1. HfO2/SiO2 on a (110)-oriented silicon substrate, Hf atom (bonded to 5 O at 2.00 to 2.07 Å; 2.7 Å from the defect's centre; 2.1 Å into the amorphous HfO2 from the SiO2/HfO2 interface nearest the channel's lower face) at interstitial H (charge +1; 2.4 Å into the amorphous HfO2 from the SiO2/HfO2 interface nearest the channel's lower face) in a stack: PBEsol ΔSCF on HSE06 geometries (remark: atoms' shifts narrowly missed their lab check; one small model of the interface; a final state kept from drawing electrons into an empty level; the frozen core made Hf's shifts 21% too large in test molecules) Hf 4f XPS peak shift toward higher binding energy from the average position inside the amorphous HfO2 before the defect is introduced 0.31 eV, Hf 4f ΔBE (initial-state part, ref. mean BE inside a-HfO2 without the defect) 0.20 eV, core-hole relaxation contribution to the Hf 4f chemical shift vs. the defect-free a-HfO2 interior average 0.11 eV
2. HfZrO4 (Pc), La on Zr's site next to a vacancy of O, polar orthorhombic phase, Hf and Zr in alternate (001) planes, charge -3, on the O site with 2 Zr at 2.04 to 2.16 Å and 1 Hf at 2.13 Å, atom: Hf with 6 O at 2.05 to 2.51 Å, 2.0 Å from the defect: HSE06 ΔSCF on r²SCAN geometries (remark: such values missed their lab check, which had only other elements; the frozen core may make Hf's shifts 10 to 20% too large) Hf 4f binding energy shift with respect to the pristine bulk -1.75 eV
3. α-alumina (R-3c), complex formed by a Ga dopant on an Al site and a Hf dopant on an Al site (GaAl–HfAl), charge +1, atom: Hf with 6 O at 1.98 to 2.11 Å, part of the defect: PBEsol ΔSCF on r²SCAN geometries (remark: such values missed their lab check, which had only other elements; the frozen core may make Hf's shifts 10 to 20% too large) Hf 4f core-level binding energy shift relative to substitutional Hf on the Al site in charge state +1 -0.05 eV
4. monoclinic HfO2(010) sandwiched between TiN(001) electrodes with an excess of 7.5 O atoms/nm², Hf atom (bonded to 6 O at 2.02 to 2.19 Å; 2.0 Å from the defect's centre; 3.4 Å into the monoclinic HfO2(010) from the electrode's outer plane) at an O vacancy (4.1 Å into the monoclinic HfO2(010) from the electrode's outer plane) in a stack: r²SCAN ΔSCF (remark: atoms' shifts narrowly missed their lab check; one small model of the interface; includes a wider rearrangement of the stack; atoms move off their sites; the defect has rebonded away from its first site; a lower structure may be missing; the frozen core made Hf's shifts 21% too large in test molecules) Hf 4f core-level shift (CLS) referenced to the same atom in the defect-free cell 0.32 eV
5. bilayer of a-HfO2 on top of a-In2O3, Hf atom (bonded to 6 O at 2.03 to 2.36 Å; 3.1 Å from the defect's centre; 0.5 Å into the amorphous HfO2 from the interface) at an O vacancy with added N (charge +4; spin moment 1 μB; 0.3 Å into the amorphous In2O3 from the interface) in a stack: PBEsol ΔSCF on HSE06 geometries (remark: atoms' shifts narrowly missed their lab check; one small model of the interface; the mean of any spin-split line; includes a wider rearrangement of the stack; atoms move off their sites; the frozen core made Hf's shifts 21% too large in test molecules) Hf 4f core-level shift (CLS) referenced to the same atom in the defect-free cell 0.56 eV
6. amorphous HfO2 on amorphous InGa3Zn2O8, Hf atom (bonded to 1 F at 1.95 Å and 5 O at 1.98 to 2.40 Å; bonded to the added F; 0.6 Å into the amorphous HfO2 from the interface) at an O vacancy with added 2 F (charge 0; 1.4 Å into the amorphous InGa3Zn2O8 from the interface) in a stack: PBEsol ΔSCF on HSE06 geometries (remark: atoms' shifts narrowly missed their lab check; one small model of the interface; includes a wider rearrangement of the stack; the frozen core made Hf's shifts 21% too large in test molecules) Hf 4f core-level shift (CLS) referenced to the same atom in the defect-free cell -0.34 eV, initial-state part of the defect-induced Hf 4f BE shift (same atom, with vs. without the defect) -0.50 eV, final-state contribution to the Hf 4f core-level shift relative to the same atom without the defect 0.16 eV
7. bilayer of a-HfO2 on top of a-In3GaZn2O8, Hf atom (bonded to 6 O at 1.98 to 2.28 Å; 3.0 Å from the defect's centre; 1.7 Å into the amorphous HfO2 from the interface) at N on O's site with added H (charge +6; 1.2 Å into the amorphous In3GaZn2O8 from the interface) in a stack: r²SCAN ΔSCF on HSE06 geometries (remark: atoms' shifts narrowly missed their lab check; one small model of the interface; includes a wider rearrangement of the stack; atoms move off their sites; the frozen core made Hf's shifts 21% too large in test molecules) Hf 4f XPS peak shift toward higher binding energy from the average position inside the amorphous HfO2 before the defect is introduced 1.14 eV
8. hexagonal La2O3 (P-3m1), Hf on La's site next to interstitial H, charge +2, on the O site with 4 La at 2.37 to 2.45 Å, atom: Hf with 5 O at 2.01 to 2.12 Å and 1 H at 2.51 Å, part of the defect: PBEsol ΔSCF on r²SCAN geometries (remark: such values missed their lab check, which had only other elements; the frozen core may make Hf's shifts 10 to 20% too large) Hf 4f core-level binding energy shift relative to substitutional Hf on the La site in charge state +1 0.01 eV